Calculations on monoclinic In$_{2}$ScS$_{4}$Br (C2/m, No. 12) with HSE06 yield a volumetric mass density of 4.343 g/cm3, a mean distance to the closest neighbouring atom of 2.608 Å, an a-axis lattice constant of 12.12 Å, a length of lattice vector b of 3.674 Å, a c-axis length of 9.214 Å and an angle between the a and c axes of the conventional cell of 115.8 degrees.
With r2SCAN, we obtain for monoclinic MgAg$_{2}$SiO$_{4}$ (C2/m, No. 12) a volumetric mass density of 6.164 g/cm3, a mean distance to the closest neighbouring atom of 1.898 Å, an a-axis lattice constant of 12.24 Å, a length of lattice vector b of 2.868 Å, a c-axis length of 5.125 Å and an angle between the a and c axes of the conventional cell of 96.10 degrees.
With r2SCAN, we obtain for orthorhombic Co$_{2}$VZr$_{3}$ (Fmm2, No. 42) a volumetric mass density of 7.339 g/cm3, a mean distance to the closest neighbouring atom of 2.626 Å, an a-axis lattice constant of 5.290 Å, a length of lattice vector b of 8.629 Å, a c-axis length of 8.773 Å and an average distance between V and its 15 nearest neighbours of 3.056 Å.
With r2SCAN+D3(BJ), we obtain for triclinic BiSBr (P$\bar{1}$, No. 2) a volumetric mass density of 6.315 g/cm3, a mean distance to the closest neighbouring atom of 2.766 Å and an average distance between Bi and its 5 nearest neighbours of 2.836 Å. Measurements on BiSBr (Pnma) find a density of 6.83 g/cm³ (298 K, X-ray).
Calculations on orthorhombic Ti$_{2}$CSi (Imm2, No. 44) with r2SCAN yield a volumetric mass density of 4.603 g/cm3, a mean distance to the closest neighbouring atom of 2.121 Å, an a-axis lattice constant of 2.949 Å, a length of lattice vector b of 7.097 Å, a c-axis length of 4.683 Å and an avg. NN distance at the Ti site (2 neighbors) of 2.274 Å.
With r2SCAN, we obtain for orthorhombic WTiTa (Imma, No. 74) a volumetric mass density of 13.45 g/cm3, a mean distance to the closest neighbouring atom of 2.751 Å, an a-axis lattice constant of 5.166 Å, a length of lattice vector b of 5.328 Å, a c-axis length of 7.406 Å and an avg. NN distance at the Ta site (16 neighbors) of 3.109 Å.
Calculations on tetragonal Pd$_{2}$PtSc (P4/mmm, No. 123) with r2SCAN yield a volumetric mass density of 11.97 g/cm3, a mean distance to the closest neighbouring atom of 2.809 Å, an a-axis lattice constant of 3.981 Å, a c-axis length of 3.963 Å and an avg. NN distance at the Sc site (12 neighbors) of 2.811 Å.
Calculations on tetragonal Al$_{2}$CuAgS$_{4}$ (I$\bar{4}$2m, No. 121) with r2SCAN yield a volumetric mass density of 3.726 g/cm3, a mean distance to the closest neighbouring atom of 2.312 Å, an a-axis lattice constant of 5.307 Å, a c-axis length of 11.19 Å and an avg. NN distance at the S site (4 neighbors) of 2.345 Å.
With r2SCAN, we obtain for orthorhombic Tl$_{3}$KFr$_{2}$Cl$_{6}$ (Amm2, No. 38) a volumetric mass density of 4.800 g/cm3, a mean distance to the closest neighbouring atom of 3.089 Å, an a-axis lattice constant of 6.696 Å, a length of lattice vector b of 6.696 Å, a c-axis length of 20.23 Å and a mean first-shell distance at the K site of 3.033 Å.
Calculations on trigonal NbTiP$_{2}$ (P$\bar{3}$m1, No. 164) with r2SCAN yield a volumetric mass density of 5.286 g/cm3, a mean distance to the closest neighbouring atom of 2.514 Å, an a-axis lattice constant of 3.411 Å, a c-axis length of 6.322 Å and an avg. NN distance at the Nb site (6 neighbors) of 2.547 Å.
With HSE06, we obtain for β-Mg$_{2}$P$_{2}$O$_{7}$ (C2/m, No. 12) a volumetric mass density of 3.140 g/cm3, a mean distance to the closest neighbouring atom of 1.620 Å, an a-axis lattice constant of 6.468 Å, a length of lattice vector b of 8.302 Å, a c-axis length of 4.514 Å and an angle between the a and c axes of the conventional cell of 103.8 degrees. In the lab, Mg2P2O7 (monoclinic, P21/c) shows a density of 3.06 g/cm³.
With r2SCAN, we obtain for tetragonal Ca$_{2}$HFCl$_{2}$ (P$\bar{4}$m2, No. 115) a volumetric mass density of 2.797 g/cm3, a mean distance to the closest neighbouring atom of 2.530 Å, an a-axis lattice constant of 3.847 Å, a c-axis length of 6.864 Å and an avg. NN distance at the Ca site (4 neighbors) of 2.331 Å.
Calculations on L10 PtCr with r2SCAN yield a volumetric mass density of 14.32 g/cm3, a mean distance to the closest neighbouring atom of 2.719 Å, an a-axis lattice constant of 2.741 Å, a c-axis length of 3.813 Å and an avg. NN distance at the Cr site (12 neighbors) of 2.726 Å.
With PBEsol, we obtain for monoclinic ordered MgSn$_{2}$TeS$_{0.5}$Se$_{1.5}$ (Cm, No. 8) a volumetric mass density of 5.628 g/cm3, a mean distance to the closest neighbouring atom of 2.856 Å, an a-axis lattice constant of 21.71 Å, a length of lattice vector b of 4.162 Å, a c-axis length of 7.257 Å and an angle between the a and c axes of the conventional cell of 109.5 degrees.
Calculations on TlCdInCl6 (P312) with HSE06 yield a volumetric mass density of 3.787 g/cm3, a mean distance to the closest neighbouring atom of 2.630 Å, an a-axis lattice constant of 6.754 Å, a c-axis length of 7.153 Å and an avg. NN distance at the Cd site (6 neighbors) of 2.645 Å.
Calculations on Al2P (P-3m1) with r2SCAN yield a volumetric mass density of 2.806 g/cm3, a mean distance to the closest neighbouring atom of 2.558 Å, an a-axis lattice constant of 3.255 Å, a c-axis length of 10.96 Å and an avg. NN distance at the P site (3 neighbors) of 2.372 Å.
Calculations on rhombohedral ordered GaP$_{0.2}$As$_{0.4}$Sb$_{0.4}$ (R3m, No. 160) with r2SCAN yield a volumetric mass density of 5.211 g/cm3, a mean distance to the closest neighbouring atom of 2.465 Å, an a-axis lattice constant of 4.113 Å, a c-axis length of 50.43 Å and an avg. NN distance at the Ga site (4 neighbors) of 2.522 Å.
With r2SCAN, we obtain for cubic In$_{6}$Ti (Fm$\bar{3}$m, No. 225) a volumetric mass density of 7.230 g/cm3, a mean distance to the closest neighbouring atom of 3.104 Å, an a-axis lattice constant of 8.780 Å and an avg. NN distance at the Ti site (12 neighbors) of 3.104 Å.
Calculations on trigonal AlGa$_{3}$In$_{2}$P$_{6}$ (P3m1, No. 156) with r2SCAN yield a volumetric mass density of 4.085 g/cm3, a mean distance to the closest neighbouring atom of 2.394 Å, an a-axis lattice constant of 3.949 Å, a c-axis length of 19.61 Å and an avg. NN distance at the P site (4 neighbors) of 2.431 Å.
With r2SCAN, we obtain for orthorhombic Ti$_{3}$WSi$_{2}$Ge$_{2}$ (Pmmm, No. 47) a volumetric mass density of 7.262 g/cm3, a mean distance to the closest neighbouring atom of 2.577 Å, an a-axis lattice constant of 3.561 Å, a length of lattice vector b of 4.528 Å, a c-axis length of 7.499 Å and an avg. NN distance at the W site (12 neighbors) of 2.805 Å.
With r2SCAN, we obtain for monoclinic MgLiRbO$_{2}$ (C2/m, No. 12) a volumetric mass density of 3.555 g/cm3, a mean distance to the closest neighbouring atom of 2.162 Å, an a-axis lattice constant of 10.89 Å, a length of lattice vector b of 3.391 Å, a c-axis length of 8.485 Å and an angle between the a and c axes of the conventional cell of 117.6 degrees.
Calculations on rhombohedral PbRh$_{5}$ (R32, No. 155) with PBEsol yield a volumetric mass density of 13.43 g/cm3, a mean distance to the closest neighbouring atom of 2.704 Å, an a-axis lattice constant of 4.801 Å, a c-axis length of 13.42 Å and an avg. NN distance at the Rh site (12 neighbors) of 2.760 Å.
With r2SCAN, we obtain for cubic Rh$_{2}$ZrSc (Fm$\bar{3}$m, No. 225) a volumetric mass density of 8.251 g/cm3, a mean distance to the closest neighbouring atom of 2.817 Å, an a-axis lattice constant of 6.505 Å and an avg. NN distance at the Rh site (8 neighbors) of 2.817 Å.
Calculations on monoclinic HfMgAsP (P2/m, No. 10) with r2SCAN yield a volumetric mass density of 6.524 g/cm3, a mean distance to the closest neighbouring atom of 2.672 Å, an a-axis lattice constant of 6.567 Å, a length of lattice vector b of 3.792 Å, a c-axis length of 6.678 Å and an angle between the a and c axes of the conventional cell of 109.1 degrees.